Calculated properties

gas-phase reaction MoOF4 + NH3 → MoOF3(NH2) + HF; r2SCAN-D4//PBE0-D3(BJ) (remark: not checked against measurements; the barrier from the reactants' complex may be much higher); ΔH^‡ at 298 K for one step, referenced to isolated reactants: 73.5 kJ mol⁻¹